Task: estimate the r2SCAN, against HSE06's band edges result for Li on Mg's site in Pb2MgO5 (Cmcm).
Answer: defect's donor level, below the conduction-band bottom 0.03 eV, defect's acceptor level, above the valence-band top 1.42 eV and defect's deepest level, from the nearer band edge 0.38 eV